Calculated properties

Crystal & Space group & System & Functional & Energy of cleavage [J m-2] \\
\hline
InGaS$_{2}$ & P6$_{3}$mc & freestanding sheet, 1 layer & r2SCAN+D3(BJ) & 0.27 \\
Mo$_{2}$S$_{2}$SeTe & Pm & freestanding sheet, 2 layers & r2SCAN+D3(BJ) & 0.48 \\